TlBS3 (space group P21/c) | GGA-PBE | magnetic moment: 0.00 μB/atom
orthorhombic Rb2Hg5S6 (space group F222, no. 22) | r²SCAN | magnetic moment: 0.00 μB/atom
layered Li2MnO3 (space group C2/m, no. 12) | HSE | magnetic moment: 0.00 μB/atom
orthorhombic YReOs2B2 (space group Cmmm, no. 65) | BEEF-vdW | magnetic moment: 0.00 μB/atom
hexagonal Ni6AlSi2 (space group P-62m, no. 189) | GGA-PBE | magnetic moment: 0.00 μB/atom
cubic KTl2YF6 (space group Fm-3m, no. 225) | r²SCAN | magnetic moment: 0.00 μB/atom
monoclinic LiTaSiO5 (space group C2/c, no. 15) | r²SCAN | magnetic moment: 0.00 μB/atom
cubic CsRbTc2I6 (space group Fm-3m, no. 225) | r²SCAN | magnetic moment: 0.00 μB/atom
melilite-type Ca2BeSi2O7 | r²SCAN | magnetic moment: 0.00 μB/atom
tetragonal RaIn2Po4 (space group P4/nbm, no. 125) | r²SCAN | magnetic moment: 0.00 μB/atom
orthorhombic Rb2PtAu2 (space group Immm, no. 71) | r²SCAN | magnetic moment: 0.00 μB/atom
Gd2Ge2WSiO12 (space group C2) | PBE+U (remark: the magnetic order is undecided) | magnetic moment: 0.78 μB/atom
monoclinic Li2Mn2Hg13O3 (space group Cm, no. 8) | r²SCAN | magnetic moment: 0.02 μB/atom
hexagonal Zr5Ga3B (space group P63/mcm, no. 193) | r²SCAN | magnetic moment: 0.00 μB/atom
orthorhombic HgCl2 (space group Cmc21, no. 36) | r²SCAN+rVV10 | magnetic moment: 0.00 μB/atom
monoclinic Na2MgMnO4 (space group P2/m, no. 10) | r²SCAN+U | magnetic moment: 0.00 μB/atom